DFT results

the reaction O2* → 2 O* on Rh(111) precovered with 3.0 CH2CHCH2 per nm² (1.01 nm² cell) was studied in rev-vdW-DF2 (remark: this method missed its lab check on clean surfaces' barriers), where its forward activation barrier from the adsorbed reactant equals 0.05 eV and its reverse activation barrier from the separately adsorbed products equals 2.63 eV. Within RPBE//rev-vdW-DF2, the reaction H2* → 2 H* on Mo(110) precovered with 1.7 (CH3)3CN per nm² (1.75 nm² cell) is found to have a forward activation barrier from the adsorbed reactant of 0.09 eV, a reverse activation barrier from the separately adsorbed products of 1.18 eV and a transition-state energy referenced to the vapor-phase reactant of -0.08 eV.